Simulation summary

Task: estimate the r²SCAN result for Cs3PdF5 (P4/mbm).
Answer: formation enthalpy -2.5 eV atom⁻¹

Q: What does r²SCAN+rVV10 give for CsTl3In2I6 (C2/m)?
A: The formation enthalpy is -0.8 eV atom⁻¹.

Task: estimate the r²SCAN result for CaPd7As2 (I4/mmm).
Answer: formation enthalpy -0.5 eV atom⁻¹

Q: What does r²SCAN+rVV10 give for TlBa2YS5 (Cmc21)?
A: The formation enthalpy is -1.9 eV atom⁻¹.

Q: What does r²SCAN give for MgNi3Zn2 (P4/mmm)?
A: The formation enthalpy is -0.2 eV atom⁻¹.

Q: What does r²SCAN give for Ga3Sn4 (C2/m)?
A: The formation enthalpy is 0.1 eV atom⁻¹.

Q: What does r²SCAN give for NaGaOS (Pmc21)?
A: The formation enthalpy is -1.6 eV atom⁻¹.

Task: estimate the r²SCAN result for Ti5Ru3 (P4/mmm).
Answer: formation enthalpy -0.6 eV atom⁻¹

Task: estimate the r²SCAN result for Hf2Rh3Zn2 (C2/m).
Answer: formation enthalpy -0.8 eV atom⁻¹

Task: estimate the r²SCAN result for Ti2Co2Sn (Cmmm).
Answer: formation enthalpy -0.3 eV atom⁻¹

Task: estimate the r²SCAN+rVV10 result for Sb(CH3)(N3)2 (P-1).
Answer: formation enthalpy 0.3 eV atom⁻¹

Task: estimate the r²SCAN result for Sr2La2MgRuO8 (P-1).
Answer: formation enthalpy -2.9 eV atom⁻¹

Q: What does r²SCAN+U give for Sr2GdCu2GaO7 (Ima2)?
A: The formation enthalpy is -2.4 eV atom⁻¹.

Task: estimate the r²SCAN+rVV10 result for Fr2NiVS4 (Fddd).
Answer: formation enthalpy -1.2 eV atom⁻¹

Q: What does r²SCAN give for YNiPt (Imma)?
A: The formation enthalpy is -0.9 eV atom⁻¹.

Task: estimate the r²SCAN result for SrMgAu5 (I-4m2).
Answer: formation enthalpy -0.6 eV atom⁻¹